| formula | case | theory | remark | result |
|---|---|---|---|---|
| tin at the coincidence-lattice interface of rhodium (111) with the oxygen-terminated (0001) face of α-quartz SiO$_{2}$ | one solute atom per 0.81 nm², matched at 13:4 surface cells, rotated by 13.9°, SiO2 strained by -1.5% and -1.5% | r2SCAN meta-GGA | this method missed its lab check; an idealized interface, with no sites tried inside the SiO2; the host has moments that may be an artifact; the fracture surfaces are metastable; the bare oxygen-rich face may have a lower form | free-surface minus interface segregation energy per solute atom (Rice-Wang, negative = embrittling), with the solute on the Rh fracture surface -1.19 eV; change in ideal work of separation per area, solute remaining on the Rh surface -0.23 J m⁻² |
| Ni solute at the Σ9(114)[1$\bar{1}$0] STGB in bcc Mo | one solute atom per 0.84 nm² | r2SCAN meta-GGA | only its sign was checked against measurements | ΔW$_{sep}$ per solute atom (Rice-Wang), as-cleaved solute site, negative for embrittlement 0.01 eV; solute-induced change in work of separation, without solute migration to a more stable surface site 0.00 J m⁻² |
| C impurity at the Sigma 11 (113) symmetric tilt boundary about [1$\bar{1}$0] in fcc Cu | one solute atom per 0.85 nm² | GGA-PBEsol | only its sign in r2SCAN was checked against measurements | Rice-Wang embrittlement energy per solute atom, signed negative for embrittlers and positive for cohesion enhancers, solute at its lowest-energy site on either fracture surface 0.00 eV |
| Cu substituting for Co at the coincidence interface of Si-terminated CoSi2(111) with β-Si3N4(0001) | one solute atom per 0.49 nm², matched at 4:1 surface cells, rotated by 0°, Si3N4 strained by -1.2% and -1.2% | GGA-PBEsol | the same calculation in r2SCAN missed its lab check; an idealized interface, with no sites tried inside the Si3N4; the fracture surfaces are metastable | ΔW$_{sep}$ per solute atom (Rice-Wang), solute on the CoSi$_{2}$ fracture surface, negative for embrittlement -0.13 eV |
| interstitial F at the (103)[010] symmetric tilt grain boundary in C11b WSi2 | one solute atom per 1.00 nm² | RPBE | not checked against measurements | Rice-Wang embrittlement energy per solute atom, signed negative for embrittlers and positive for cohesion enhancers, solute at its lowest-energy site on either fracture surface -5.08 eV |
| fcc Rh Σ9 (114)[1$\bar{1}$0] symmetrical tilt grain boundary with O impurity | one solute atom per 1.23 nm² | GGA-PBEsol | only its sign in r2SCAN was checked against measurements; the fracture surfaces are metastable | Rice-Wang embrittlement energy per solute atom, signed negative for embrittlers and positive for cohesion enhancers, solute at its lowest-energy site on either fracture surface -2.34 eV |
| interstitial B at the coincidence interface of Si-terminated CoSi2(111) with Si-terminated 3C-SiC(111) | one solute atom per 1.10 nm², matched at 9:13 surface cells, rotated by 13.9°, SiC strained by 1.5% and 1.5% | r2SCAN meta-GGA | this method missed its lab check; an idealized interface, with no sites tried inside the SiC; includes a transfer of charge that parted faces wouldn't have | ΔW$_{sep}$ per solute atom (Rice-Wang), solute on the SiC fracture surface, negative for embrittlement 0.02 eV; change in work of separation per unit area, solute on the SiC fracture surface 0.00 J m⁻² |
| Ta at the coincidence-site interface formed by Ru(0001) and low (α) quartz SiO$_{2}$(0001) with O termination | one solute atom per 0.82 nm², matched at 13:4 surface cells, rotated by 13.9°, SiO2 strained by -0.9% and -0.9% | RPBE | the same calculation in r2SCAN missed its lab check; an idealized interface, with no sites tried inside the SiO2; a lower, rearranged form isn't counted; the fracture surfaces are metastable; the bare oxygen-rich face may have a lower form | free-surface minus interface segregation energy per solute atom (Rice-Wang, negative = embrittling), with the solute on the Ru fracture surface 1.57 eV |